Simulation summary

Calculations on the aqueous cleavage of the Si-B bond of SiH2(OH)-BH3⁻ (a cluster model of boron-doped silicon) by HF2⁻ with NH4⁺ (direct reaction with 1 M pre-associated etchant without forming an adduct, 3 extra explicit solvent waters) with ωB97M-V/SMD//B3LYP-D4 (remark: this method missed its lab check) yield a ΔE_elec of the reactant complex vs. separated reactants of -36.3 kJ mol⁻¹, a ΔE_elec(TS1), H transfer, referenced to separated reactants of 38.4 kJ mol⁻¹, an electronic energy of the intermediate relative to separated reactants, bond intact of -26.3 kJ mol⁻¹ and an electronic energy of the exit-channel complex relative to the separated-reactant asymptote of -164.9 kJ mol⁻¹.

With DFT (r2SCAN), we obtain for a Ga atom (bonded to 5 O; 3.47 Å from the defect) at an O vacancy holding one H (charge -1; as H on metal; the missing O was bonded to 1 In, 1 Ga and 2 Zn; nearest metals Zn at 1.3 Å, Ga at 1.9 Å, Zn at 1.9 Å, In at 2.6 Å and Ga at 3.2 Å) in amorphous InGaZnO4 generated with a cooling rate of 3 K/ps (remark: such values missed their lab check; a learned potential made the glass; it may ionize in a larger cell; metals trap two of the electrons, and in HSE06 such forms are almost never as stable as charge +1) a ⁷¹Ga NMR quadrupolar coupling parameter C_Q of 11.9 MHz and a quadrupolar asymmetry of 0.76.

Calculations on Be incorporated on the Zr sublattice in monoclinic ZrO2 [P21/c] (charge -1, spin 1/2, about C1 symmetry, nucleus: Zr with 7 O at 2.03 to 2.29 Å, 4.25 Å from the atom with the most spin) with hybrid DFT (HSE06) (remark: this charge is never the stable one) yield a quadrupolar coupling constant of ⁹¹Zr of 24.9 MHz, a η_EFG of 0.39, a ∫(ρ↑ − ρ↓) dV over the atom's Voronoi cell of 0.009 electrons, an integrated s spin density inside the atomic PAW sphere of 0.003 electrons, a p-orbital spin population in the atom's PAW sphere of 0.003 electrons and a d-projected spin magnetization within the atom's PAW sphere of 0.002 electrons.

Calculations on Mn occupying the Al sublattice at the Σ9 (221)[1-10] symmetric tilt boundary of CsCl-structured RuAl (3.75 solutes per nm² of boundary) with r²SCAN + Landauer transport (remark: this method missed its lab check on pure metals' clean boundaries; the solute hardly binds there; the solute's site lies off the boundary plane; what a magnetic solute adds depends strongly on the functional; may not be converged) yield a solute-induced increase in specific grain boundary resistance of 0.317 fΩ m², a specific resistance of 1.17 fΩ m², an average electron reflection coefficient of 61.7 % and a G/A (Landauer) of 0.5284 ×10¹⁵ S/m².

Calculations on interstitial gallium atom at a 30° Shockley partial dislocation in Si [Fd-3m] (Burgers vector 1/6⟨112⟩, line along ⟨110⟩, glide plane (111), core structure: glide set, with its core atoms paired along the line, one defect per 15.4 Å of line) with HSE06 on r²SCAN geometries (remark: the same calculation in r2SCAN missed its lab check) yield a dislocation binding energy for a Fermi level 0.16 eV above the valence band maximum, positive if attractive of 1.60 eV and a dislocation binding energy for a Fermi level 1.11 eV above the valence band maximum, positive if attractive of 1.76 eV.

With harmonic transition-state theory on optB88-vdW//rev-vdW-DF2, we obtain for the reaction Si2H6* → SiH3SiH2* + H* on Si-terminated MnP-type RhSi(011) (axes b < a < c) precovered with 4.4 CH2CHCH2 per nm² (cell cross-section 1.58 nm^2) (remark: the same calculation in rev-vdW-DF2 missed its lab check on clean surfaces' barriers; an adsorbed state may be short-lived; the barrier may be too high, as the path starts above the reactants' lowest state; the layer rearranges into a higher form than its reference, and a lower one may exist; the saddle is mainly another motion than the bond's breaking) a log10 k_fwd (s⁻¹) at 200 °C of -1.0, a log10 k_fwd (s⁻¹) at 300 °C of 1.0 and a log10 k_fwd (s⁻¹) at 400 °C of 2.3.

Calculations on gaseous Fe(C2Me2)(CO)4 (name: (2-butyne)tetracarbonyliron) with G0W0@ωB97X-D3(BJ)//ωB97X-D3(BJ) (remark: not checked against measurements) yield a binding energy of occupied level 19, counted from the highest, with levels of like energy grouped of 19.0 eV, a binding energy of occupied level 20, counted from the highest, with levels of like energy grouped of 19.4 eV, a binding energy of occupied level 21, counted from the highest, with levels of like energy grouped of 22.0 eV, a binding energy of occupied level 22, counted from the highest, with levels of like energy grouped of 23.8 eV, a binding energy of occupied level 23, counted from the highest, with levels of like energy grouped of 25.0 eV and a binding energy of occupied level 24, counted from the highest, with levels of like energy grouped of 34.6 eV.

With rev-vdW-DF2, we obtain for the reaction Ti(CH3)Cl3* + H* → Ti(CH3)Cl2* + HCl* on Si-terminated C54-TiSi2(111) precovered with 17.6 H per nm² (1.36 nm² cell) (remark: the layer has a lower arrangement that the search missed; the barrier may be far too high, as the path may not begin at the reactant's lowest pose; the surface itself rearranges; the layer rearranges into a higher form than its reference, and a lower one may exist; the search may have missed a lower arrangement of the layer; may include a further rebuilding of the surface) a dTS(Ti-Cl), breaking bond of 4.21 angstrom, a Cl-H bond length in the transition state (forming bond) of 1.61 angstrom, a transition-state imaginary-mode wavenumber with immobile slab atoms, sign dropped of 95 1/cm, a q_ads(TS), net Bader charge of -0.83 e and a zero-point energy contribution to the forward activation barrier of -0.14 eV.

With LAK on r²SCAN geometries, we obtain for an O atom (bonded to 2 In and 1 Ga; 3.98 Å from the defect) at an O vacancy (charge 0; the missing O was bonded to 2 In and 2 Zn; nearest metals Zn at 1.8 Å, In at 1.9 Å, Zn at 2.1 Å, In at 2.4 Å and Ga at 3.4 Å) in amorphous mixed oxide of indium, gallium and zinc in the atomic proportions 4:2:3 (remark: such values missed their lab check; a learned potential made the glass) a ¹⁷O QCC (C_Q) of 4.53 MHz.

With PBEsol on HSE06 geometries, we obtain for a Ni interstitial defect in sapphire (Al2O3) (charge +3, spin 1/2, about Ci symmetry, nucleus: Al with 6 O at 1.80 to 2.12 Å, 2.85 Å from the atom with the most spin, mean of 2 alike) (remark: the isotropic part lacks core polarization) an isotropic hyperfine parameter a for ²⁷Al of -3.54 MHz and a b(²⁷Al) = (A∥ − A_iso)/2 of 0.64 MHz.

Calculations on an ordered monolayer of the thiol C12H26S (R-SH → RS* + ½ H2, R = dodecyl) on pristine (111) facet of Ni (surface density 3.85 molecules per nm², 1 in each cell) with optB88-vdW on rev-vdW-DF2 geometries (remark: not checked against measurements; uncertain by about 0.2 μB) yield a change in spin moment of the ferromagnetic slab upon adsorption of -0.4 μB per molecule.

Calculations on gaseous ScH(tBu)2 (name: bis(tert-butyl)hydridoscandium) with binary-encounter-Bethe (BEB) theory on G0W0 levels//ωB97X-D3(BJ) (remark: not checked against measurements) yield a ⟨σ_ion v⟩ for Maxwellian electrons at kT_e = 2 eV of 1.5e-15 m³/s, a ⟨σ_ion v⟩ for Maxwellian electrons at kT_e = 3 eV of 9e-15 m³/s, a ⟨σ_ion v⟩ for Maxwellian electrons at kT_e = 5 eV of 4.8e-14 m³/s and a ⟨σ_ion v⟩ for Maxwellian electrons at kT_e = 10 eV of 2.2e-13 m³/s.

With ωB97M-V/SMD//B3LYP-D4, we obtain for the second transition state in the aqueous cleavage of the Si-N bond of SiF2-NH in the ring SiF2NH(SiH2NH) (a cluster model of silicon nitride) by HF2⁻ (3 further explicit waters, etchant at 1 mol/L, associative path; at this point: 2 H transfers) a Si–N(leaving group) Wiberg bond index of 0.77, a charge of the central Si in Knizia's intrinsic atomic orbital scheme of 1.93 e and a partial charge on the leaving nitrogen from intrinsic atomic orbital analysis of -1.20 e.

With DFT (r2SCAN), we obtain for hexagonal InN (P63mc) in which Se substitutes for 1.39% of the N (dopant concentration 4.5×10²⁰ cm⁻³) (periodic dopants in charge state q = 0, undoped lattice parameters from r2SCAN, w/o SOC) (remark: the same calculation in HSE06 missed its lab check) a c-axis optical effective mass of the undoped host at the same electron density in the rigid-band approximation of 0.314 m₀ and a Drude effective mass transverse to the c axis of the dopant-free host with the same number of electrons in rigid bands of 0.344 m₀.

With DFT (r2SCAN), we obtain for C incorporated on the O sublattice complexed with Li incorporated on the Ga sublattice in monoclinic Ga2O3 (charge +2, at a 6-fold site of Ga, 3-fold site of O and a 4-fold site of O, C1 symmetry, local vibrational mode: the highest of 3, mainly a stretch of O-C) (remark: its lab check passed, but had no case like this; the structure may be metastable in r2SCAN) a harmonic vibrational wavenumber of 1349 1/cm, a harmonic vibrational wavenumber after ¹²C → ¹³C isotopic substitution of the defect's C of 1314 1/cm and a harmonic vibrational frequency with ¹⁸O substituted for ¹⁶O at an O site 1.28 Å from the defect C atom of 1330 1/cm.

With ωB97M-V//ωB97X-D3(BJ), we obtain for the reactant complex of the gas-phase abstraction Ta(CH3)3Cl2 + NH2 → Ta(CH2)(CH3)2Cl2 + NH3 (doublet) (remark: not checked against measurements) a 298 K enthalpy referenced to the isolated reactants of -110.2 kJ mol⁻¹.

With CCSD(T)//ωB97X-D3(BJ), we obtain for the gas-phase dissociative electron attachment e⁻ + TaCl4Br → TaCl4 + Br⁻ (remark: not checked against measurements) a thermodynamic threshold (T = 0 K) of -0.35 eV.

With DFT (r2SCAN), we obtain for a F interstitial defect in Ta2AlC [P63/mmc] (lowest-energy site, F coordinated by 3 Al and 2 Ta) (remark: rough, from a coarse k-mesh) an Ω_rel of 4.1 Å³.

With LAK + Landauer transport, we obtain for Ru substituting for Cu at the Σ5 (310)[001] symmetric tilt grain boundary in θ-CuAl2 (1.1 solutes per nm² of boundary) (remark: the same calculation in r2SCAN missed its lab check on pure metals' clean boundaries; may include another fault beside the boundary; the solute hardly binds there; the solute's site lies off the boundary plane; may not be converged) a solute-induced increase in specific grain boundary resistance of 0.094 fΩ m², a specific resistance of 0.618 fΩ m², an average electron reflection coefficient of 36.0 % and a G/A (Landauer) of 0.5821 ×10¹⁵ S/m².

Calculations on the reaction GeH4(g) → GeH3* + H* (dissociative adsorption; GeH3 goes to the N atom and H to the In atom) at two bonded surface atoms (bare In and bare N) on clean InN(11-20) surface (periodic surface cell, 1.40 nm²) with HSE06-D3(BJ)//r²SCAN+rVV10 (remark: not checked against measurements) yield a pre-reaction adsorption energy, negative when bound of -0.60 eV and a reaction energy with the separated reactants as the zero of energy, to the product of -1.71 eV.

With HSE06 ΔSCF on r²SCAN+rVV10 geometries, we obtain for a surface O atom (bonded to C and Si, and to Al of the adsorbate; 0.9 Å below the adsorbate-free surface's top heavy atom) beside reacted AlCl3 (split into AlCl2 (on O) and CH3Cl (with CH3 from the slab, with no bond to the surface)) on α-cristobalite SiO2(101) with a surface OCH3 density of 4.9 nm⁻² (adsorbed at a surface density of 0.61 × 10¹⁴ per cm²) (remark: its lab check passed, but had no case like this; other products may be lower) an O 1s BE (vs. E_vac of the adsorbate-free surface, one-point calibration to experiment) of 538.82 eV and an O 1s core-level shift with respect to the substrate line of 2.02 eV.

Calculations on an O atom (neighbours Zn at 1.91 Å (which has 3 O), Zn at 1.93 Å (4 O), Zn at 2.02 Å (4 O), Zn at 2.03 Å (4 O)) in amorphous InZnO_x (In/Zn = 1/5) (defect-free quenched configuration #4) with DFT (r2SCAN) (remark: not checked against measurements; a learned potential made the glass) yield an initial-state O 1s core-level shift (CLS) from the mean O binding energy in the defect-free film of 0.13 eV.

Calculations on a Ga atom (bonded to 4 O; 3.92 Å from the defect) at an O vacancy (charge 0; the missing O was bonded to 3 Ga; nearest metals Ga at 1.6 Å, Ga at 1.7 Å, Ga at 2.3 Å, Ga at 2.9 Å and Ga at 3.1 Å) in amorphous InGaO_x (In/Ga = 1/2) with HSE06 on r²SCAN geometries (remark: such values missed their lab check; a learned potential made the glass) yield a ⁷¹Ga NMR quadrupolar coupling parameter C_Q of -32.3 MHz.

Calculations on Cl-doped amorphous Ga-Zn-O (one Cl_O, Ga:Zn = 5:1) with HSE06 (relaxed in HSE06) (remark: a learned potential made the glass; not checked against measurements) yield a standard deviation over sites of the Fermi level, counted upwards from the conduction band minimum, at which the ion takes two electrons and parts into a neutral O vacancy and a distant ion (charge +1) of 0.34 eV.